When the gas-phase dissociation HfCl2(OtBu) → HfCl2 + OtBu is calculated with ωB97M-V//ωB97X-D3(BJ) (remark: not checked against measurements), the bond cleavage energy at 0 K is 5.25 eV. We ran HSE06 on r²SCAN geometries on an O atom (bonded to 1 In and 2 Ga at 1.81 to 2.23 Å) in amorphous mixed oxide of indium, gallium and zinc in the atomic proportions 2:2:1 (undefected host, quenched structure no. 8) (remark: such values missed their lab check; a learned potential made the glass) and found that its ¹⁷O NMR quadrupolar coupling parameter C_Q is -5.09 MHz. When a substitutional nitrogen impurity (N_O) in low-density (5.24 g cm⁻³) amorphous InGaZnO4 (O site with d(O–Ga) = 1.82 Å, d(O–Zn) = 1.90 Å, d(O–In) = 2.11 Å in the defect-free cell) is calculated with hybrid DFT (HSE06) (remark: a learned potential made the glass; not checked against measurements, and a related check on crystals missed; one site in one model; includes a lasting rearrangement of the glass), the (+/−) thermodynamic transition level above the valence band edge is 1.44 eV. When an In atom (bonded to 6 O; 2.61 Å from the defect) at interstitial H (charge -1; as a hydroxyl; nearest metals In at 2.5 Å, In at 2.6 Å, In at 2.7 Å, Zn at 2.8 Å and In at 2.8 Å) in amorphous mixed oxide of indium, gallium and zinc in the atomic proportions 3:1:1 is calculated with DFT (r2SCAN) (remark: not checked against measurements; a learned potential made the glass; metals trap two of the electrons, and in HSE06 such forms are almost never as stable as charge +1; includes a lasting rearrangement of the glass; without the cell's charged background, about 0.2 eV higher per unit of positive charge; with the core hole its sign may differ), the initial-state In 1s binding energy relative to the average for indium in the defect-free film is -0.20 eV and the ΔEB(In 1s, initial state) with respect to the same site in the defect-free cell is 0.22 eV. When the gas-phase DEA process e⁻ + Pd(OAc) → Pd + OAc⁻ is calculated with ωB97M-V//ωB97X-D3(BJ) (remark: not checked against measurements), the 0 K thermochemical threshold energy is -0.43 eV. When a Ta atom (bonded to 5 Cl, and to 3 Ir of the surface) of intact adsorbed TaCl5 on bare Ir(111) (coverage 0.98 per nm²) is calculated with r²SCAN+rVV10, the minimum bond distance r_min(Ta–Cl) is 2.33 Å, the distance from Ta to its farthest bonded Cl neighbor is 2.56 Å, the minimum Ta–Ir bond distance to the substrate is 2.51 Å, the length of the longest bond from tantalum to surface iridium is 2.91 Å and the height h above the top non-H atom of the adsorbate-free slab is 2.3 Å. We ran r²SCAN ΔSCF on r²SCAN+rVV10 geometries on a C atom (in a molecule with no bond to the surface; bonded to 3 H and C; one of 6 alike) of intact adsorbed SiH2(NHtBu)2 on am-SiO2 with a surface OH concentration of 4.1 per nm² (0.69 nm⁻² coverage) (remark: not checked against measurements; one small patch, and a learned potential made the glass; the surface is metastable, as it has a lower form) and found that its core-level C 1s binding-energy shift (relative to C bonded to 3 H and C in gaseous SiH2(NHtBu)2) is -0.34 eV, its initial-state part of the C 1s shift (relative to C bonded to 3 H and C in gaseous SiH2(NHtBu)2) is 0.23 eV and its final-state (screening) part of the C 1s shift (relative to C bonded to 3 H and C in gaseous SiH2(NHtBu)2) is -0.57 eV. We ran HSE06 ΔSCF on r²SCAN+rVV10 geometries on a surface Hf atom (bonded to 4 F and 4 O; 2.2 Å below the adsorbate-free surface's top heavy atom) beside intact adsorbed EtSH on fluorinated monoclinic HfO2(-111) surface (18.3 F/nm²) (0.76 nm⁻² coverage) (remark: its lab check passed, but had no case like this; the surface is metastable, as it has a lower form; a bond of the surface opens; less sure for a transition metal in a compound) and found that its Hf 4f7/2 binding energy shift relative to the substrate peak is 0.99 eV. When a two-atom system of uncharged Al and Rh in free space (lowest-energy state found, classical scattering from the repulsive branch, as a function of c.m. collision energy) is calculated with scalar-relativistic r²SCAN (remark: not checked against measurements), the transport cross section at 100 eV is 3.56 Å², the transport cross section at 300 eV is 2.18 Å², the transport cross section at 1000 eV is 1.09 Å² and the transport cross section at 3000 eV is 0.521 Å². When an O atom (of a hydroxyl; neighbours Ga at 1.87 Å (which has 4 O), Zn at 1.96 Å (4 O); H at 0.999 Å; 1.0 Å from the defect) at interstitial H (charge -1; as a hydroxyl; nearest metals Ga at 2.4 Å, Zn at 2.6 Å, Zn at 2.8 Å, In at 2.9 Å and Ga at 3.0 Å) in amorphous mixed oxide of indium, gallium and zinc in the atomic proportions 4:2:3 is calculated with LAK on r²SCAN geometries (remark: such values missed their lab check; a learned potential made the glass; metals trap two of the electrons, and in HSE06 such forms are almost never as stable as charge +1), the ¹⁷O NMR quadrupolar coupling parameter C_Q is 5.13 MHz and the asymmetry parameter η of the electric field gradient tensor is 0.81. When a Ga atom (bonded to 5 O; 2.16 Å from the defect) at an O vacancy holding one H (charge +1; as H on metal; the missing O was bonded to 1 In and 2 Ga; nearest metals Ga at 1.8 Å, Ga at 2.2 Å, In at 2.5 Å, Ga at 2.8 Å and In at 3.6 Å) in indium gallium oxide (amorphous, 1 In per 1 Ga) is calculated with LAK on r²SCAN geometries (remark: such values missed their lab check; a learned potential made the glass), the ⁷¹Ga quadrupolar coupling constant C_Q is 28.5 MHz. When O on C's site in C (space group Fd-3m) (charge -1, 1 unpaired electron, no free-carrier scattering, 1e20 defects/cm³) is calculated with PBEsol (partly with r²SCAN force constants) + T-matrix and Boltzmann transport (remark: the same calculation in r2SCAN missed its lab check on dopants that give free carriers; leaves out scattering by the defect's spin or reorientation; rough, as its spin state depends on the k-points), the relative lowering of the 300 K lattice thermal conductivity is 72 % and the 300 K thermal resistivity rise due to defects is 1.1 m K/kW. We ran B2GP-PLYP-D3(BJ)//ωB97X-D3(BJ) on the polar dissociation of an isolated CF3OCF=CF2 molecule to CF2OCFCF2⁺ and F⁻ by electron impact (parent molecule: perfluoro(methyl vinyl ether)) (remark: not checked against measurements) and found that its 0 K thermochemical threshold energy is 9.99 eV. When the band of the symmetric C-H stretch of CH3 bonded to N (3 modes per cell) at the reacting site after the step Si-H* + Hf(NEtMe)4 → Si-Hf(NEtMe)3* + HNEtMe on H-terminated Si(111) (one H per surface Si atom) (cell area 1.2 nm²) is calculated with DFT-PBEsol (remark: not checked against measurements; the product may have lower forms; rough, from few k-points), the sum of the two in-plane components of the infrared intensity per cell is 140 km/mol. We ran r²SCAN+rVV10//rev-vdW-DF2 on the reaction MoBr4* → MoBr3* + Br* on Mo(321) (remark: this method puts whole depositions too far uphill) and found that its reaction energy at infinite separation of the adsorbed species is -0.28 eV. We ran transition-state theory on CCSD(T)//PBE0-D3(BJ) on the gas-phase reaction AlBr3 + H2O → AlBr2(OH) + HBr (remark: not checked against measurements; the saddle lies below the separated products; the reactants first form a complex; the barrier from the reactants' complex may be much higher) and found that its log10(k′/s⁻¹), with k′ the pseudo-first-order rate constant at 100 Pa co-reactant and 200 °C is 4.6, its log10(k′/s⁻¹), with k′ the pseudo-first-order rate constant at 100 Pa co-reactant and 300 °C is 4.5 and its log10(k′/s⁻¹), with k′ the pseudo-first-order rate constant at 100 Pa co-reactant and 400 °C is 4.4. We ran ωB97M-V/SMD//B3LYP-D4 on H3PO4-assisted hydrolysis of the Si–N bond in the SiCN cluster model Si(NH2)3-N(CH3)SiH3 in aqueous solution (with 3 extra explicit water molecules and 1 M etchant, via an associative route) (remark: this method missed its lab check) and found that its electronic energy of the fourth transition state relative to the separated reactants (Si-O forms) is -108.3 kJ/mol, its electronic energy change from the separate reactants to the fourth intermediate (adduct) is -142.5 kJ mol⁻¹, its electronic energy of the fifth transition state relative to the separated reactants (2 H transfers) is -138.6 kJ/mol, its fifth-intermediate (adduct) electronic energy referenced to the reactants at infinite separation is -189.2 kJ mol⁻¹, its electronic energy of the sixth transition state relative to the separated reactants (Si-O breaks) is -107.7 kJ/mol and its electronic energy of the sixth intermediate relative to the separated reactants (adduct) is -136.3 kJ/mol. We ran DFT (r2SCAN) on monoclinic (P21/c) HfO2 with Ta on 12.5% of the cation sites and compensating vacancies on 3.12% of the cation sites (stress-free, one quasi-random Hf27Ta4O64 cell) and found that its mean static relative permittivity at constant strain is 18.5, its smallest eigenvalue of the static εr tensor at zero strain change is 15.3, its second-largest principal static permittivity at constant strain is 19.4 and its maximum principal value of the clamped static dielectric tensor (constant strain) is 20.9. We ran LC-ωPBE-D3(BJ)/SMD//B3LYP-D4 on the H2O2-induced oxidation in water of the Ga–P linkage in a Ga(OH)2(H2O)–PH2 cluster representing GaP (microsolvated by 3 additional H2O, etchant at 1 M, multistep oxidative route, not the lowest identified) (remark: this method missed its lab check; the metal has fewer neighbors than in many solids, so may react far more easily than its film; the metal may hold too few waters; ωB97M-V's barriers on metals are below measured ones) and found that its Gibbs free energy barrier at 25 °C (largest rise from the reactants or any preceding minimum) is 141.3 kJ mol⁻¹. When R-type 2L-MoS2 in a sliding-induced stacking transition from AbA BcB to AbA CaC (with +2% biaxial strain applied, stacking notation starts at the bottom, capitals mark anions) is calculated with DFT (LDA) (remark: not checked against measurements), the 2D elastic tensor component C11 of one layer is 126.7 N/m and the 2D elastic tensor component C12 of one layer is 30.1 N/m. When CH3C(O)2CHC(CH3)O(ads) → CH3C(O)2CHC(CH2)O(ads) + H(ads) on the Ru(10-11) surface is calculated with harmonic transition-state theory on optB88-vdW//rev-vdW-DF2 (remark: the same calculation in rev-vdW-DF2 missed its lab check on barriers), the log10 of the forward rate constant in s⁻¹ at 200 °C is 10.6, the log10 of the forward rate constant in s⁻¹ at 300 °C is 11.0, the log10 of the forward rate constant in s⁻¹ at 400 °C is 11.3 and the log10(k_rev/s⁻¹) at 300 °C, per site at unit coverages is 6.3. When a single Ni adatom on Cu(111) under 1.5% of biaxial tension is calculated with RPBE (remark: the same calculation in r2SCAN+rVV10 missed its lab check on metal adatoms), the adsorption energy relative to the free atom (negative = bound) is -2.556 eV. When solid Ta(C2H6Te)Cl5 (C2H6Te has SMILES C[Te]C) (molecular crystal, space group Cmc21, 2 formula units per primitive cell) is calculated with PBE0-D4//rev-vdW-DF2 (remark: the same calculation in rev-vdW-DF2 missed its lab check on differences between like compounds; melting and decomposition are ignored; this method overstates metal-organics' vapor pressures, on average over tenfold), the log10 of the vapor pressure in Pa at 25 °C is -0.8, the log10 of the vapor pressure in Pa at 75 °C is 1.6, the log10 of the vapor pressure in Pa at 125 °C is 3.3, the log10 of the vapor pressure in Pa at 175 °C is 4.7 and the subl. temp. (VP = 1 mmHg) is 362 K. When S on the Si site at the (110) twin boundary in MnP-type NiSi (substitutional at a Si site 1.9 Å from the GB plane, one solute per 0.68 nm²) is calculated with DFT (r2SCAN) (remark: not checked against measurements), the E_seg vs. substitutional solute in bulk NiSi (E_seg < 0: segregation favored) is -0.16 eV. We ran PW6B95-D3(BJ)//ωB97X-D3(BJ) on the gas-phase abstraction SiH4 + Br → SiH3 + HBr and found that its enthalpy of reaction at 298 K is 19.2 kJ mol⁻¹. When dissociative electron attachment to gas-phase TaI producing Ta⁻ and I is calculated with CCSD(T)//ωB97X-D3(BJ) (remark: not checked against measurements; includes a large, rough spin-orbit shift; a ground state's spin is unsure; an atom's spin-orbit lowering may be too small), the 0 K thermochemical threshold energy is 2.31 eV. We ran RPBE on Nb impurity at the coincidence interface of (110)-oriented Mo and (0001)-oriented Ru (A = 1.05 nm² per solute, coincidence lattice of 15:16 surface meshes, azimuthal rotation 24.7°, Ru strained by 3% and 0.9%) (remark: the same calculation in r2SCAN missed its lab check; an idealized interface, with no sites tried inside the Ru) and found that its ΔW_sep per solute atom (Rice-Wang), solute on the Mo fracture surface, negative for embrittlement is -0.03 eV. We ran transition-state theory on r²SCAN+rVV10 on one CO molecule in amorphous SiO2 with one OH group per six Si atoms (Si36O75H6 model) (at the bottleneck of one simulation cell, centered 2.33 Å from the nearest atom of the unperturbed glass, shortest guest–host contact C···O 2.58 Å) (remark: not checked against measurements; the glass is a bond-switching model; what the saddle joins is unconfirmed; uncertain by an order of magnitude or more; a real film may be far more permeable) and found that its log₁₀ gas permeability in mol·m/(m²·s·Pa), that cell, dilute limit, 25 °C is -21.2, its log₁₀ gas permeability in mol·m/(m²·s·Pa), that cell, dilute limit, 200 °C is -19.0 and its log₁₀ gas permeability in mol·m/(m²·s·Pa), that cell, dilute limit, 400 °C is -17.8. When Cl on a Si site at the Σ5 (210)[001] symmetric tilt grain boundary of CaF2-type NiSi2 (one impurity atom per 1.30 nm²) is calculated with DFT (r2SCAN) (remark: not checked against measurements; the cut leaves faces that lie above the crystal's plain ones), the free-surface minus interface segregation energy per solute atom (Rice-Wang, negative = embrittling), with the solute at its as-cleaved surface site is -1.66 eV, the areal change in separation energy caused by the solute, with no solute rearrangement to other sites on the fracture surface is -0.20 J/m^2 and the segregation energy at the free surface without solute redistribution after cleavage, zero at a substitutional site in bulk NiSi2 (negative = segregates) is -3.68 eV. When planar-constrained hexagonal h-GaN with 8.33% of the cations replaced by B (in-plane cell vectors of the wurtzite phase's (0001) plane scaled by 0% biaxial strain, one special quasi-random Ga44B4N48 cell) is calculated with DFT (r2SCAN) (remark: not checked against measurements), the cell parameter a is 3.132 Å and the unit-cell dimension along the c axis is 5.273 Å. When monoclinic HfO2, space group P21/c, with Lu on 12.5% and Nb on 12.5% of cation sites (zero pressure, one Hf24Lu4Nb4O64 SQS) is calculated with r²SCAN+rVV10, the unit-cell angle β is 99.2 ° and the cell volume normalised by the number of cation sites is 34.35 Å^3. When AlHCl(ads) → AlH(ads) + Cl(ads) on the W(110) surface is calculated with rev-vdW-DF2, the breaking Al-Cl bond distance at the TS is 2.85 Å, the magnitude of the imaginary frequency at the transition state in the rigid-slab approximation is 77 cm-1, the net adsorbate charge at the transition state from Bader analysis is -0.33 e and the ΔZPE‡ (forward) is -0.03 eV.